At the r2SCAN+rVV10 level, a gain peak (mostly the O-H stretch of hydrogen-bonded OH bonded to Si) in the infrared difference spectrum (after less before, reacting groups only, field normal to the surface, 20 cm-1 line width) of the step O-HfCl3* + Me2NNH2 → O-HfCl2(NHNMe2)* + HCl (earlier: HfCl4 binds at O-H and loses Cl as HCl) on hydroxylated α-cristobalite SiO$_2$(101) (single silanols, 4.9 OH/nm²) (1.6 nm² per periodic cell) (remark: not checked against measurements; the product may have lower forms) shows an IR intensity increase ΔI per cell, as one line of the same peak height of 140 km/mol.